formula	symmetry	system	functional	remark	result
ZrTa₅Pt₂ intermetallic	No. 115	-	r²SCAN	-	density 16.34 g/cm³; mean distance to the nearest neighbour 2.670 Å; lattice constant a 5.209 Å; lattice constant c 5.192 Å; mean distance from the Zr site to its 14 nearest neighbours 3.029 Å
BeCdSSe	R3m	-	GGA-PBEsol	doubtful: two programs disagree under PBEsol	lattice thermal conductivity along the c axis at 300 K 5.769 W/(m K)
AgAu₂Cu₂ intermetallic	No. 12	-	r²SCAN	-	volume 15.2 Å³/atom
Sn₇S₅SeTe	No. 160	at the lattice parameters of Pb₇S₅SeTe	r²SCAN	without LO-TO splitting	highest zone-center phonon 214 cm-1